Computed values

[LDA] rhombohedral intermetallic In₂CoNiSn₂ (R3m), +0.8% biaxial strain in the (11-20) plane: average DOS within approximately ±0.2 eV of the Fermi level = 0.573 states/eV per atom, elastic strain energy = 1.324 meV/atom, average in-plane normal stress (+ tensile, − compressive) = 1.297 GPa
[LDA] trigonal S1 Se5 Sn2 V1 (P3m1): average DOS within approximately ±0.2 eV of the Fermi level = 0.476 states/eV per atom, spin polarization around the Fermi energy = 75.49 %, maximum local spin moment = 1.253 μ_B
[TPSS] CuO (P4/nmm): average DOS within approximately ±0.2 eV of the Fermi level = 0.471 states/eV per atom, ⟨vF⟩ = 5.007 10⁵ m/s
[optB88-vdW] hcp Ta (P63/mmc): average DOS within approximately ±0.2 eV of the Fermi level = 1.335 states/eV per atom
[LDA] hexagonal C2 Si1 Sn1 Ti4 (P6̄m2), +1% uniaxial strain along [11-20]: average DOS within approximately ±0.2 eV of the Fermi level = 0.416 states/eV per atom
[r²SCAN] monoclinic Cu2 Hg1 S1 Sn1 Te3 (Cm): average DOS within approximately ±0.2 eV of the Fermi level = 0.055 states/eV per atom
[BLYP+SOC] trigonal intermetallic NiCu₂ (P3̄m1): average DOS within approximately ±0.2 eV of the Fermi level = 0.580 states/eV per atom
[GAM] tetragonal intermetallic NiRh₃Co₄ (P4mm), -2.25% uniaxial strain along [110], other dimensions held: average DOS within approximately ±0.2 eV of the Fermi level = 1.229 states/eV per atom, spin polarization around the Fermi energy = -38.90 %, maximum local spin moment = 1.893 μ_B
[vdW-DF2] tetragonal intermetallic CeIrAl₄Ga₂ (P4/mmm), +6.75% shear strain between [110] and [001]: average DOS within approximately ±0.2 eV of the Fermi level = 1.278 states/eV per atom, elastic strain energy = 13.22 meV/atom, shear stress = 3.131 GPa
[r²SCAN] rhombohedral gadolinium platinum aluminum germanide (GdPtAl₄Ge₂) (R3̄m): average DOS within approximately ±0.2 eV of the Fermi level = 0.181 states/eV per atom, spin polarization around the Fermi energy = 14.80 %, maximum local spin moment = 7.096 μ_B
[r²SCAN] Ni2In-type dicobalt germanide: average DOS within approximately ±0.2 eV of the Fermi level = 0.894 states/eV per atom
[TM] tetragonal TiRh, -1.5% uniaxial strain along [001] (remark: doubtful: the average over energy may be far from the value at the Fermi level itself, and can even change the other way): average DOS within approximately ±0.2 eV of the Fermi level = 1.249 states/eV per atom